Relaxed structures from a DFT study of these cases:
- C on O's site with added H near the interface of amorphous SiO2 on amorphous InGaZnO4
- C on O's site near the interface of amorphous SiO2 on amorphous InGaZnO4

They can include metastable forms and reference structures, such as a clean host or a free molecule. Learned potentials proposed many of the starting structures, and made any amorphous part.

A periodic cell (CGa20HIn20O149Si35Zn20, charge +3), relaxed in r2SCAN:
246
Lattice="11 0 0 0 11 0 0 0 26.3236" pbc="T T T"
Si 9.345 10.076 0.141
O 7.675 10.021 0.286
O 6.67 1.835 0.376
O 4.618 10.22 0.369
Zn 0.478 5.69 0.453
O 1.595 7.359 0.541
Zn 8.713 2.132 0.57
O 4.567 3.657 0.594
O 9.866 0.542 0.656
O 1.927 2.391 0.688
Ga 6.229 0.113 0.754
O 1.855 10.271 0.767
In 5.406 5.741 0.915
O 9.577 5.94 0.923
O 6.664 7.44 1.144
O 10.058 8.985 1.119
In 0.806 0.838 1.626
In 8.684 7.489 1.828
Zn 2.865 3.709 1.916
Ga 0.929 8.633 1.866
O 9.03 3.236 2.104
O 1.047 4.716 2.15
Zn 4.594 9.468 2.647
O 6.13 10.965 2.6
O 4.298 5.491 2.653
Ga 10.636 3.671 2.835
O 2.621 8.531 2.824
O 6.043 3.04 3.056
O 10.898 7.464 3.084
O 0.571 10.236 3.194
O 0.343 2.021 3.256
O 3.548 10.979 3.253
Zn 7.858 2.688 3.481
O 8.214 8.688 3.482
In 4.838 1.499 3.61
O 3.184 2.845 3.613
Zn 3.57 7.032 3.61
Zn 7.701 10.496 3.594
Ga 5.549 4.661 3.766
O 7.073 5.731 3.784
Zn 0.817 5.911 3.8
Ga 2.241 10.015 4.067
O 5.053 8.268 4.201
O 8.547 1.028 4.357
O 10.321 4.61 4.462
Zn 6.807 7.563 4.514
In 10.696 0.647 4.73
In 9.924 8.268 4.758
O 2.385 6.178 4.916
Ga 2.65 2.201 5.244
O 1.775 0.557 5.382
In 8.377 5.221 5.414
O 7.344 3.386 5.46
O 4.847 4.659 5.464
O 2.591 9.03 5.63
O 6.788 10.237 5.633
O 4.446 1.761 5.752
O 8.35 7.264 5.79
O 10.15 9.956 5.891
O 0.096 7.058 6.105
Zn 4.699 8.767 6.103
Zn 0 3.844 6.241
O 10.376 2.002 6.335
O 1.972 3.601 6.319
Ga 3.227 5.039 6.259
In 8.285 1.819 6.397
Ga 1.861 7.497 6.402
C 7.541 10.047 6.579
Ga 5.71 3.576 6.74
H 8.207 10.906 6.949
O 5.987 7.629 7.046
O 9.524 4.847 7.21
In 2.135 10.489 7.272
O 3.042 6.464 7.399
Ga 4.65 0.933 7.537
O 6.322 1.809 7.496
O 4.314 10.101 7.485
O 6.737 4.889 7.657
Ga 10.2 6.541 7.667
Ga 7.545 8.39 7.686
Zn 10.516 9.415 7.767
O 4.134 3.943 7.895
O 2.879 1.339 7.965
O 1.448 8.585 8.048
O 9.282 8.015 8.308
Zn 10.574 1.662 8.402
Ga 2.518 3.057 8.444
O 8.67 2.269 8.454
Zn 5.587 6.444 8.5
O 0.429 10.966 8.456
Ga 8.031 4.052 8.683
O 0.686 3.227 8.825
O 0.517 6.037 8.841
Ga 6.825 1.477 9.409
In 2.33 7.008 9.41
O 6.996 9.167 9.364
O 5.091 0.711 9.53
O 4.347 7.654 9.554
In 4.898 9.603 9.708
Ga 10.868 4.582 9.786
O 6.703 3.289 9.906
Zn 4.911 4.078 9.947
O 9.039 4.979 9.909
O 3.222 3.005 10.236
Zn 1.034 9.784 10.183
O 6.292 6.085 10.447
O 3.528 5.541 10.569
O 2.952 10.161 10.674
O 7.737 0.681 10.762
O 10.334 10.412 10.812
In 8.402 9.598 10.874
In 3.242 1.139 11.065
O 1.44 8.044 11.092
Ga 7.965 5.854 11.24
O 9.805 2.58 11.401
O 0.605 4.974 11.408
Ga 4.788 6.727 11.38
Zn 2.432 4.245 11.546
O 8.983 7.328 11.634
Ga 10.607 0.954 11.845
In 7.765 2.587 11.864
O 1.328 1.617 11.962
O 4.819 8.517 12.055
O 5.702 2.369 12.222
In 0.208 6.923 12.386
O 7.618 4.606 12.55
Zn 10.57 3.877 12.681
In 2.777 8.921 12.815
O 7.614 9.495 12.793
O 3.64 1.065 13.128
O 4.614 5.719 13.085
O 9.957 0.073 13.389
O 2.239 6.853 13.386
Si 5.167 1.518 13.525
O 2.512 4.152 13.467
O 10.205 5.551 13.646
Zn 8.553 7.917 13.553
Ga 5.807 9.203 13.565
O 5.986 0.121 13.716
O 10.441 8.415 13.667
O 1.401 10.178 13.721
Zn 7.96 0.166 13.827
Si 3.16 5.606 13.919
In 1.924 2.032 14.019
O 8.243 2.093 14
In 6.042 4.273 13.95
O 10.873 2.678 14.145
Si 10.868 9.909 14.133
O 6.72 7.773 14.403
O 4.123 9.187 14.543
O 5.213 2.573 14.72
Si 9.48 2.554 14.99
Si 9.779 5.478 15.216
O 9.093 4.043 15.511
O 3.471 5.636 15.495
O 8.704 6.687 15.475
O 6.405 5.35 15.579
Si 7.053 6.782 15.672
O 10.381 10.042 15.682
O 2.166 2.049 15.98
O 0.095 5.662 16.111
Si 4.067 9.677 16.121
O 9.723 1.547 16.217
O 5.405 10.557 16.317
O 2.756 10.532 16.483
O 7.912 10.751 16.474
Si 9.519 0.001 16.663
O 4.436 3.711 17.042
Si 3.632 5.092 17.028
Si 2.494 1.011 17.145
O 6.653 7.481 17.061
O 4.189 8.442 17.14
Si 6.532 0.155 17.289
O 6.334 1.756 17.425
O 2.129 4.935 17.63
Si 0.613 5.494 17.628
Si 5.26 7.497 17.904
O 3.808 1.405 18.026
Si 4.986 2.513 17.955
O 4.505 6.08 17.975
O 1.268 0.952 18.19
O 9.953 10.739 18.181
O 0.579 6.975 18.285
O 10.606 4.524 18.454
O 6.485 10.503 18.775
Si 10.935 0.713 19.039
O 10.059 2.056 19.265
O 5.356 3.11 19.423
O 5.726 8.047 19.363
O 2.599 8.043 19.648
Si 10.338 3.565 19.728
Si 1.124 7.372 19.739
Si 5.851 9.573 19.934
O 4.32 9.934 20.345
O 3.121 4.124 20.387
O 0.32 0.061 20.456
O 0.143 8.429 20.472
O 1.239 6.036 20.639
O 0.654 3.495 20.657
Si 4.687 3.882 20.655
O 9.097 4.112 20.653
O 5.322 5.358 20.919
Si 3.32 8.792 20.896
Si 1.748 4.578 21.077
Si 0.61 9.739 21.315
O 6.668 9.698 21.324
O 2.165 9.55 21.739
O 4.047 7.642 21.808
O 4.862 3.009 22.013
Si 5.014 6.387 22.123
Si 8.778 3.947 22.223
O 7.45 3.083 22.51
O 6.453 6.974 22.558
O 1.912 4.627 22.685
O 10.804 9.857 22.696
O 6.02 0.837 22.818
Si 6.707 10.377 22.805
O 10.087 3.326 22.947
O 8.893 8.066 22.918
Si 6.031 2.433 22.953
O 8.566 5.394 23.015
O 8.289 10.636 23.098
Si 7.884 6.864 23.248
O 4.359 5.51 23.363
Si 9.419 9.536 23.394
Si 2.909 4.967 23.884
O 6.054 9.489 23.991
O 5.693 2.837 24.501
Si 10.53 3.295 24.496
O 0.695 2.188 24.724
O 2.921 3.597 24.796
O 2.336 6.233 24.752
O 7.647 6.875 24.875
O 9.716 9.601 24.988
O 10.877 4.769 25.128
O 2.867 8.998 25.128
O 2.968 0.817 25.222
O 9.101 3.017 25.276
Si 2.183 2.271 25.391
In 8.691 5.137 25.586
In 6.22 8.34 25.615
Si 2.775 7.466 25.705
Si 3.073 10.373 25.989
Si 5.859 3.153 26.065
O 4.344 7.188 26.143
O 6.826 4.472 26.293

A periodic cell (CGa20HIn20O149Si35Zn20, charge +3), relaxed in r2SCAN:
246
Lattice="11 0 0 0 11 0 0 0 26.3236" pbc="T T T"
Si 9.393 10.058 0.086
O 7.697 9.965 0.241
O 4.781 10.285 0.25
O 9.904 0.509 0.415
Zn 9.007 2.102 0.388
O 6.845 1.886 0.472
Zn 0.517 5.8 0.511
O 1.607 7.487 0.506
O 4.756 3.694 0.62
Ga 6.364 0.154 0.781
O 2.222 2.526 0.761
In 5.463 5.787 0.852
O 9.612 6.049 0.939
O 2.117 10.422 0.851
O 6.652 7.497 1.168
O 10.076 9.043 1.183
In 8.669 7.576 1.834
O 9.239 3.248 1.944
Ga 0.961 8.746 1.853
Zn 3.075 3.881 1.962
In 1.999 1.014 2.204
O 1.153 4.763 2.171
O 4.335 5.407 2.619
Zn 4.716 9.368 2.622
O 6.173 10.866 2.602
Ga 10.798 3.609 2.787
O 2.768 8.468 2.781
Zn 7.96 2.441 3.014
O 10.988 7.544 3.1
O 0.816 10.257 3.199
O 6.148 2.841 3.27
O 0.604 2.061 3.354
O 3.638 10.919 3.355
O 3.327 2.537 3.535
O 8.161 8.559 3.629
Ga 5.577 4.527 3.72
Zn 3.666 6.965 3.655
O 7.051 5.623 3.819
Zn 0.807 5.942 3.795
Zn 7.643 10.373 3.777
O 8.707 0.956 4.048
In 5.116 1.229 4.04
Ga 2.371 9.798 4.109
O 5.113 8.209 4.247
O 10.332 4.543 4.4
In 10.8 0.58 4.61
Zn 6.813 7.409 4.748
In 9.923 8.2 4.776
O 2.382 6.212 4.908
Ga 2.675 2.218 5.245
In 8.382 4.944 5.294
O 1.897 0.553 5.438
O 4.753 4.695 5.362
O 6.207 10.648 5.464
O 2.649 8.993 5.704
O 7.217 3.217 5.813
O 8.507 6.968 5.845
O 10.246 9.93 5.835
O 4.503 1.927 6.091
O 0.122 6.999 6.064
Zn 4.772 9.01 6.083
In 8.422 1.563 6.222
O 1.911 3.615 6.167
Zn 10.974 3.789 6.188
Ga 3.131 5.042 6.228
O 10.45 1.927 6.268
Ga 1.842 7.504 6.439
C 7.048 10.964 6.525
Ga 5.554 3.655 6.684
H 7.529 10.002 6.893
O 6.018 7.717 6.976
O 9.444 4.701 7.187
In 2.009 10.523 7.308
O 3.023 6.461 7.429
Ga 9.953 6.524 7.448
O 6.373 0.541 7.641
O 6.536 4.905 7.726
Zn 10.408 9.452 7.743
O 4.084 10.038 7.658
Ga 4.504 0.846 7.793
O 3.982 4.051 7.808
Ga 7.366 8.323 7.993
O 1.339 8.601 8.041
O 2.76 1.366 8.227
O 9.152 8.062 8.235
Zn 5.174 6.297 8.28
Zn 10.55 1.726 8.379
O 8.585 2.116 8.351
O 0.319 10.977 8.501
Ga 2.526 3.16 8.572
Ga 7.919 3.924 8.558
O 0.278 6.148 8.743
O 0.664 3.31 8.837
Ga 6.944 1.178 9.382
In 2.137 7.054 9.407
O 4.314 7.57 9.518
O 6.882 9.157 9.534
O 5.003 0.708 9.698
Ga 10.706 4.69 9.683
O 6.696 3.002 9.754
O 8.841 4.923 9.833
In 4.756 9.549 9.841
Zn 0.906 9.789 10.198
O 3.266 3.124 10.343
Zn 5.118 3.805 10.548
O 5.991 5.673 10.591
O 3.08 5.753 10.734
O 2.83 10.132 10.743
O 7.659 0.524 10.9
O 10.218 10.367 10.851
In 3.085 1.153 10.977
O 1.292 8.077 11.123
In 8.344 9.48 11.08
Ga 7.773 5.739 11.202
Ga 4.585 6.661 11.35
O 9.677 2.517 11.357
O 0.363 4.989 11.37
Zn 2.199 4.266 11.558
O 8.639 7.3 11.618
Ga 10.499 0.926 11.849
O 1.209 1.633 11.898
In 7.685 2.443 11.881
O 4.751 8.483 12.011
O 5.585 2.528 12.181
In 0.235 6.88 12.469
Zn 10.284 3.907 12.613
O 7.636 4.49 12.561
In 2.693 8.951 12.785
O 3.509 1.163 13.048
O 7.566 9.467 13.021
O 4.521 5.642 13.083
O 9.852 0.083 13.411
O 2.191 6.884 13.448
O 5.861 0.173 13.53
Si 5.033 1.567 13.452
O 2.343 4.185 13.484
Ga 5.734 9.166 13.548
Zn 8.449 7.779 13.6
O 10.323 8.412 13.589
O 10.112 5.576 13.67
O 1.299 10.173 13.695
Si 3.084 5.59 13.934
Zn 7.815 0.149 14.043
In 1.798 2.083 13.984
In 6.015 4.272 13.97
O 8.132 2.082 14.054
O 10.75 2.713 14.065
Si 10.766 9.894 14.098
O 6.532 7.63 14.378
O 4.06 9.209 14.496
O 5.127 2.571 14.68
Si 9.411 2.559 14.981
Si 9.712 5.484 15.247
O 9.045 4.042 15.539
O 3.428 5.624 15.501
O 8.61 6.687 15.469
O 6.378 5.265 15.649
Si 6.948 6.734 15.681
O 10.329 9.999 15.67
O 2.076 2.059 15.949
O 0.024 5.704 16.135
Si 4.027 9.699 16.076
O 9.735 1.544 16.186
O 5.389 10.563 16.219
O 2.724 10.559 16.429
O 7.877 10.8 16.356
Si 9.499 0.004 16.628
Si 3.581 5.095 17.037
Si 2.437 1.026 17.11
O 4.405 3.728 17.064
O 6.585 7.47 17.054
O 4.156 8.482 17.111
Si 6.494 0.169 17.216
O 6.285 1.762 17.368
O 2.077 4.908 17.62
Si 0.577 5.508 17.642
Si 4.95 2.511 17.95
Si 5.195 7.522 17.901
O 3.759 1.413 17.985
O 4.419 6.117 17.976
O 1.22 0.913 18.163
O 9.871 10.761 18.161
O 0.599 6.986 18.3
O 10.566 4.545 18.462
O 6.487 10.492 18.683
Si 10.89 0.702 19.03
O 10.059 2.068 19.273
O 5.692 8.079 19.344
O 5.367 3.062 19.421
O 2.626 8.12 19.615
Si 10.343 3.578 19.739
Si 1.19 7.373 19.742
Si 5.872 9.609 19.897
O 4.357 10.003 20.331
O 0.26 0.015 20.432
O 3.15 3.966 20.448
O 0.19 8.379 20.521
O 0.675 3.516 20.64
O 1.405 6.023 20.596
Si 4.735 3.85 20.669
O 9.127 4.133 20.684
O 5.262 5.38 20.836
Si 3.35 8.859 20.871
Si 1.803 4.549 21.092
O 6.742 9.76 21.247
Si 0.62 9.727 21.323
O 2.192 9.614 21.71
O 4.08 7.698 21.763
O 5.036 3.055 22.048
Si 5.032 6.424 22.049
Si 8.878 3.956 22.268
O 6.507 6.953 22.417
O 7.623 2.994 22.556
O 1.956 4.652 22.703
O 10.838 9.832 22.718
O 6.092 0.828 22.839
O 8.928 8.015 22.835
Si 6.758 10.358 22.771
O 10.263 3.448 22.939
Si 6.172 2.42 22.99
O 8.571 5.382 23.062
O 8.332 10.575 23.132
Si 7.878 6.864 23.211
O 4.406 5.576 23.319
Si 9.453 9.452 23.398
Si 2.965 5.059 23.88
O 6.058 9.404 23.865
O 5.863 2.825 24.547
Si 10.67 3.45 24.503
O 2.394 6.355 24.703
O 0.825 2.361 24.826
O 3.048 3.727 24.837
O 7.601 6.919 24.831
O 9.711 9.362 24.992
O 10.978 4.927 25.143
O 2.913 9.105 25.113
O 3.084 0.931 25.212
O 9.2 3.175 25.197
Si 2.328 2.389 25.451
In 8.777 5.257 25.568
In 6.24 8.44 25.612
Si 2.805 7.571 25.686
Si 3.207 10.474 25.957
Si 6.048 3.182 26.101
O 4.359 7.265 26.163
O 6.966 4.533 26.318

A periodic cell (CGa20HIn20O149Si35Zn20, charge +4, net moment 1 μB), relaxed in r2SCAN:
246
Lattice="11 0 0 0 11 0 0 0 26.3236" pbc="T T T"
O 6.931 4.458 0.008
Si 9.315 10.057 0.123
O 7.615 9.914 0.259
O 6.668 1.822 0.377
Zn 0.493 5.634 0.368
O 4.544 10.211 0.414
O 9.746 0.513 0.54
Zn 8.798 2.099 0.48
O 4.65 3.74 0.534
O 1.629 7.294 0.523
O 2.16 2.515 0.621
Ga 6.219 0.089 0.689
O 9.609 5.959 0.844
In 5.469 5.738 0.893
O 1.857 10.319 0.873
O 6.705 7.395 1.132
O 10.049 9.008 1.179
Ga 0.864 8.539 1.735
Zn 3.05 3.879 1.849
In 8.691 7.458 1.836
O 9.015 3.248 2.044
In 1.892 1.084 2.062
O 1.093 4.651 2.063
Zn 4.505 9.466 2.546
O 6.009 10.927 2.518
O 4.287 5.429 2.641
Ga 10.657 3.604 2.711
O 10.837 7.341 2.946
O 2.408 8.496 2.905
O 0.354 1.937 3.123
O 5.953 2.943 3.18
Zn 7.799 2.559 3.287
O 3.33 10.923 3.256
O 3.09 2.544 3.387
Zn 0.842 5.851 3.629
Zn 3.587 7.024 3.559
O 8.152 8.636 3.563
Zn 7.47 10.411 3.682
In 4.897 1.283 3.838
Ga 5.551 4.622 3.805
O 7.015 5.754 3.846
O 0.219 9.938 3.936
O 5.007 8.267 4.111
Ga 2.079 9.897 4.203
O 8.449 0.996 4.288
O 10.358 4.602 4.335
In 10.001 8.291 4.604
In 10.61 0.798 4.676
Zn 6.797 7.55 4.695
O 2.333 6.172 4.853
Ga 2.566 2.247 5.17
O 5.949 10.704 5.152
In 8.448 5.121 5.281
O 1.71 0.613 5.377
O 4.765 4.704 5.47
O 7.245 3.412 5.555
O 4.294 1.911 5.846
O 8.652 7.135 5.799
O 2.649 9.09 5.771
H 6.135 0.204 5.956
Zn 4.779 9.131 5.972
O 9.156 10.021 5.951
O 1.876 3.667 6.122
O 10.191 2.175 6.157
Zn 10.971 3.943 6.2
Ga 1.95 7.451 6.191
O 0.17 7.66 6.249
Ga 3.168 5 6.34
In 8.14 1.742 6.379
Ga 5.648 3.607 6.733
C 8.301 10.337 6.716
O 6.163 7.909 6.874
O 9.553 4.945 7.155
In 1.952 10.553 7.328
O 2.955 6.516 7.387
Ga 10.018 6.764 7.444
O 6.199 1.806 7.51
O 4.231 10.206 7.556
O 10.952 0.068 7.741
Ga 4.468 1.04 7.665
O 6.579 4.954 7.735
O 3.979 3.972 7.893
Ga 7.497 8.713 7.852
O 2.688 1.367 8.121
Zn 10.512 1.833 8.237
O 8.584 2.341 8.389
Zn 5.589 6.603 8.364
O 9.178 8.147 8.393
Ga 2.462 3.088 8.647
Ga 7.931 4.086 8.693
O 0.382 6.306 8.736
O 1.493 9.011 8.7
Zn 10.52 9.5 8.709
O 0.629 3.378 8.794
Ga 6.797 1.474 9.39
In 2.283 7.11 9.411
O 4.377 7.692 9.469
O 6.883 9.298 9.469
O 5.025 0.797 9.579
Ga 10.806 4.834 9.659
In 4.781 9.674 9.718
O 6.67 3.268 9.938
O 8.961 5.029 9.882
Zn 4.935 4.229 9.959
O 3.284 3.096 10.339
O 6.171 5.979 10.428
O 3.4 5.666 10.605
Zn 1.296 9.779 10.609
O 10.426 10.391 10.61
O 7.759 0.651 10.705
In 8.352 9.596 11.009
O 3.139 10.243 11.007
Ga 7.867 5.851 11.218
In 3.502 1.264 11.271
O 0.532 5.026 11.349
O 1.609 7.992 11.312
O 9.737 2.541 11.378
Ga 4.749 6.736 11.394
Zn 2.363 4.308 11.576
O 8.726 7.412 11.594
Ga 10.658 0.986 11.765
O 1.391 1.61 11.938
In 7.689 2.496 11.884
O 4.894 8.448 12.142
O 5.595 2.089 12.162
O 7.601 4.55 12.522
Zn 10.441 3.897 12.582
In 0.421 6.847 12.582
In 2.9 8.911 12.977
O 7.658 9.539 12.951
O 4.644 5.652 13.089
O 9.986 0.03 13.232
O 3.611 1.075 13.383
O 2.489 4.158 13.495
Si 5.178 1.476 13.641
O 10.155 5.561 13.64
O 2.32 6.84 13.586
Zn 8.57 7.85 13.552
O 10.442 8.392 13.59
Ga 5.869 9.158 13.66
O 1.414 10.142 13.709
O 5.975 0.081 13.879
Zn 7.961 0.151 14.04
O 8.26 2.066 14.004
In 6.144 4.376 14.049
Si 3.233 5.548 13.986
Si 10.867 9.895 14.048
In 1.873 2.065 14.072
O 10.855 2.723 14.078
O 6.781 7.697 14.449
O 5.393 2.631 14.709
O 4.198 9.113 14.652
Si 9.498 2.563 14.97
Si 9.819 5.468 15.245
O 9.102 4.042 15.509
O 3.628 5.552 15.533
O 8.793 6.697 15.574
O 10.341 10.041 15.582
O 6.517 5.347 15.727
Si 7.144 6.793 15.774
O 2.132 2.021 16.042
O 0.187 5.609 16.065
O 9.787 1.542 16.175
Si 4.101 9.635 16.22
O 5.44 10.502 16.414
O 7.944 10.769 16.431
O 2.786 10.504 16.511
Si 9.561 0 16.627
O 4.493 3.659 17.086
Si 3.724 5.055 17.084
O 6.706 7.539 17.121
Si 2.518 0.98 17.189
O 4.206 8.399 17.236
Si 6.589 0.122 17.335
O 6.386 1.719 17.455
O 2.202 4.95 17.639
Si 0.679 5.487 17.607
O 3.853 1.362 18.042
Si 5.038 2.462 18
O 4.61 6.035 18.022
Si 5.316 7.478 17.976
O 10.001 10.714 18.13
O 0.608 6.978 18.241
O 1.33 0.883 18.272
O 10.661 4.506 18.401
O 6.597 10.462 18.812
Si 10.949 0.68 19.048
O 10.088 2.04 19.21
O 5.783 8.024 19.431
O 5.42 3.052 19.461
O 2.614 8.074 19.615
Si 10.379 3.549 19.677
Si 1.155 7.369 19.704
Si 5.91 9.562 19.974
O 3.159 4.056 20.35
O 4.368 9.939 20.331
O 0.232 0.024 20.484
O 0.167 8.391 20.479
O 0.69 3.474 20.612
O 9.138 4.105 20.591
O 1.304 6.007 20.553
Si 4.722 3.854 20.657
O 5.322 5.35 20.877
Si 3.336 8.815 20.868
Si 1.791 4.553 21.025
Si 0.604 9.71 21.33
O 6.711 9.704 21.365
O 2.179 9.58 21.703
O 4.044 7.647 21.774
O 4.897 3.014 22.032
Si 5.029 6.4 22.066
Si 8.821 3.924 22.159
O 7.504 3.042 22.428
O 6.476 6.99 22.466
O 1.957 4.65 22.631
O 10.83 9.8 22.735
O 6.061 0.837 22.847
Si 6.73 10.371 22.849
Si 6.092 2.433 22.936
O 10.136 3.314 22.883
O 8.914 8.024 22.855
O 8.574 5.364 22.951
Si 7.892 6.833 23.169
O 8.31 10.584 23.186
O 4.409 5.529 23.326
Si 9.438 9.461 23.421
Si 2.972 4.945 23.825
O 6.01 9.494 24.006
Si 10.566 3.3 24.437
O 5.805 2.885 24.479
O 0.738 2.219 24.718
O 3.019 3.543 24.675
O 2.399 6.176 24.752
O 7.629 6.831 24.795
O 10.915 4.788 25.036
O 9.686 9.398 25.024
O 2.94 0.768 25.205
O 9.13 3.049 25.206
O 2.787 8.975 25.154
Si 2.241 2.269 25.325
In 8.729 5.146 25.512
In 6.3 8.312 25.59
Si 2.81 7.426 25.686
Si 5.948 3.169 26.045
Si 3.019 10.345 26.001
O 4.371 7.208 26.164

A periodic cell (CGa20HIn20O149Si35Zn20, charge +4, net moment 1 μB), relaxed in r2SCAN:
246
Lattice="11 0 0 0 11 0 0 0 26.3236" pbc="T T T"
Si 9.383 10.107 0.079
O 7.708 10.018 0.234
O 6.658 1.842 0.37
Zn 0.535 5.714 0.412
O 4.541 10.291 0.466
Zn 8.697 2.136 0.595
O 1.657 7.375 0.626
Ga 6.239 0.099 0.69
O 9.867 0.566 0.651
O 1.853 2.381 0.698
O 4.551 3.659 0.651
O 1.797 10.295 0.803
In 5.431 5.754 0.934
O 9.664 5.949 1.005
O 6.794 7.383 1.111
O 10.11 9.018 1.055
In 0.754 0.867 1.698
Zn 2.833 3.694 1.864
In 8.796 7.536 1.868
Ga 0.951 8.71 1.877
O 9.097 3.274 2.088
O 1.09 4.763 2.135
O 6.135 0.028 2.547
Zn 4.512 9.629 2.551
O 4.421 5.605 2.714
Ga 10.685 3.718 2.84
O 2.607 8.665 2.873
O 6.149 3.144 3.064
O 10.87 7.593 3.124
O 3.507 0.135 3.284
O 0.451 2.107 3.342
O 0.562 10.313 3.299
In 4.893 1.609 3.493
Zn 7.953 2.738 3.517
Zn 3.623 7.162 3.516
O 8.26 8.723 3.507
O 3.265 3.006 3.607
Zn 7.708 10.552 3.551
Zn 0.789 6.012 3.717
Ga 5.638 4.734 3.808
O 7.173 5.782 3.905
O 5.098 8.405 4.073
O 8.661 1.057 4.21
Ga 2.257 10.132 4.157
Zn 6.819 7.634 4.431
O 10.359 4.698 4.455
In 10.723 0.71 4.808
O 2.378 6.329 4.799
In 9.919 8.398 4.848
Ga 2.683 2.231 5.162
O 1.814 0.631 5.512
O 7.435 3.377 5.533
O 4.909 4.755 5.515
In 8.43 5.251 5.537
O 6.856 10.144 5.507
O 4.5 1.835 5.638
O 2.69 9.14 5.704
O 8.29 7.368 5.913
Zn 4.777 8.963 5.927
Ga 3.178 5.15 5.991
O 10.073 10.059 6.034
O 0.115 7.103 6.095
Zn 0.085 3.921 6.175
O 10.339 2.141 6.322
O 2.092 3.659 6.31
In 8.264 1.667 6.418
Ga 1.871 7.623 6.386
C 7.453 10.646 6.47
Ga 5.869 3.772 6.809
O 5.839 7.664 6.976
Ga 4.753 1.131 7.342
O 9.685 4.904 7.262
O 2.982 6.441 7.326
H 7.415 10.073 7.427
O 4.525 10.303 7.355
In 2.285 10.57 7.53
O 6.998 5.034 7.635
Ga 7.533 7.922 7.633
O 6.269 2.079 7.677
Ga 10.346 6.609 7.728
O 1.397 8.613 8.011
Zn 10.486 9.6 7.958
O 3.121 1.557 8.11
O 4.367 4.273 8.074
Zn 4.887 6.407 8.108
Zn 10.713 1.843 8.28
O 9.293 8.009 8.343
O 0.518 0.159 8.436
O 8.711 2.216 8.522
Ga 2.709 3.324 8.471
Ga 8.167 4.045 8.67
O 0.857 3.364 8.838
O 0.503 6.16 9.047
O 7.036 8.96 9.198
In 5.023 9.614 9.394
In 2.226 7.274 9.509
O 4.326 7.71 9.504
Ga 7.025 1.529 9.607
O 5.406 0.626 9.815
O 2.948 10.25 9.767
Ga 10.921 4.577 9.886
Zn 5.136 4.205 10.014
O 9.074 4.964 9.975
O 6.898 3.337 10.065
O 3.412 3.125 10.31
O 10.14 10.212 10.387
Zn 1.098 10.033 10.463
In 3.299 1.09 10.621
O 3.315 5.764 10.579
O 6.148 5.952 10.588
In 8.454 9.097 10.71
O 8.053 0.871 11.08
Ga 7.88 5.789 11.226
Ga 4.666 6.79 11.331
O 1.477 8.257 11.339
Ga 10.28 0.836 11.42
O 10.097 2.703 11.398
O 0.697 5.001 11.46
O 1.226 0.843 11.577
Zn 2.579 4.324 11.584
O 8.976 7.212 11.614
In 8.059 2.863 11.977
O 4.591 8.448 12.185
In 0.17 6.853 12.366
O 5.853 2.518 12.499
O 7.441 9.289 12.553
O 3.632 0.981 12.742
O 7.603 4.745 12.705
Zn 0.111 3.806 12.918
Zn 7.863 0.155 13.115
O 4.395 5.588 13.082
O 9.898 10.905 13.054
In 2.674 8.698 13.169
Si 5.062 1.392 13.417
O 2.271 4.077 13.476
O 5.922 0.041 13.623
O 2.05 6.751 13.586
Zn 8.461 7.848 13.566
O 10.355 8.329 13.605
Ga 5.737 9.119 13.558
O 10.271 5.434 13.651
In 1.741 1.264 13.768
O 8.291 1.944 13.911
In 5.882 4.273 13.883
O 1.281 10.129 13.914
Si 2.985 5.467 13.995
Si 10.667 9.849 14.037
O 10.95 2.354 14.164
O 6.692 7.774 14.496
O 4.908 2.468 14.637
O 4.094 9.172 14.661
Si 9.492 2.373 14.942
Si 9.775 5.351 15.191
O 9.139 3.883 15.408
O 8.657 6.534 15.41
O 6.317 5.267 15.536
O 3.406 5.537 15.54
O 10.046 9.983 15.512
O 2.545 1.688 15.599
Si 7.024 6.673 15.694
O 0.046 5.544 16.145
O 9.598 1.44 16.234
Si 4.075 9.592 16.263
O 5.336 10.575 16.404
O 2.711 10.329 16.691
Si 9.398 10.899 16.682
O 7.822 10.625 16.777
Si 2.545 0.923 17.036
O 4.415 3.639 17.014
Si 3.592 5.016 17.075
O 6.696 7.267 17.149
O 4.281 8.321 17.198
Si 6.442 0.124 17.447
O 6.291 1.736 17.524
O 2.093 4.828 17.667
Si 0.564 5.369 17.663
O 1.187 1.167 17.862
O 3.752 1.379 18.018
Si 4.932 2.491 18.012
O 4.484 5.972 18.039
Si 5.306 7.359 17.997
O 10.119 10.599 18.079
O 0.502 6.848 18.314
O 10.589 4.361 18.466
Si 0.047 0.658 18.888
O 6.28 10.505 18.931
O 10.089 1.893 19.292
O 5.735 7.968 19.44
O 5.221 3.134 19.465
O 2.494 7.864 19.741
Si 10.33 3.414 19.754
Si 0.978 7.279 19.785
Si 5.72 9.492 20.048
O 0.67 10.964 20.197
O 0.016 8.412 20.421
O 4.168 9.783 20.405
O 3.062 4.28 20.468
O 9.039 3.926 20.61
O 0.642 3.403 20.705
Si 4.609 3.92 20.719
O 0.979 5.974 20.738
O 5.358 5.337 21.02
Si 3.194 8.638 20.985
Si 1.641 4.57 21.16
Si 0.564 9.721 21.218
O 6.513 9.641 21.447
O 2.024 9.361 21.837
O 3.976 7.543 21.902
O 4.751 3.002 22.047
Si 8.703 3.921 22.184
Si 5 6.345 22.232
O 7.354 3.105 22.54
O 10.604 10.074 22.453
O 6.393 7.002 22.723
O 5.897 0.847 22.844
O 1.839 4.632 22.765
O 8.552 5.443 22.783
O 8.854 8.131 22.886
Si 6.577 10.388 22.893
Si 5.938 2.443 22.981
O 10.002 3.326 22.953
Si 7.92 6.86 23.209
O 8.152 10.667 23.174
Si 9.357 9.622 23.33
O 4.332 5.448 23.445
Si 2.864 4.95 23.95
O 5.935 9.562 24.136
O 5.607 2.838 24.532
Si 10.473 3.311 24.491
O 0.634 2.197 24.712
O 2.332 6.224 24.843
O 2.869 3.585 24.857
O 7.796 6.832 24.854
O 9.781 9.691 24.906
O 10.842 4.783 25.123
O 2.898 0.811 25.231
O 2.852 9.005 25.179
O 9.06 3.042 25.302
Si 2.107 2.255 25.402
In 6.343 8.263 25.591
In 8.708 5.132 25.728
Si 2.81 7.477 25.761
Si 3.026 10.389 26.027
Si 5.825 3.155 26.085
O 4.39 7.211 26.169
O 6.796 4.475 26.291
